DFT results

compound  case  method  local magnetic moment in the atomic spheres of the O at 4.87 fs [μB]  local magnetic moment in the atomic spheres of the O at 10.62 fs [μB]  local magnetic moment in the atomic spheres of the O at 16.82 fs [μB]  local magnetic moment in the atomic spheres of the O at 26.09 fs [μB]  local magnetic moment in the atomic spheres of the O at 37.24 fs [μB]  local magnetic moment in the atomic spheres of the O at 50.46 fs [μB]
fluorinated monoclinic HfO2(001), with 7.6 bridging F per nm²  recoil ejection of O from the surface, kick along the outward normal to the O atom, which has 2 O-Hf bonds to the surface and lies 0.21 Å below the highest atom, 1.06 nm² cell at 0 K, one trajectory after a recoil of 10.74 eV  r²SCAN molecular dynamics  0.00  0.00  0.64  1.08  1.20  1.30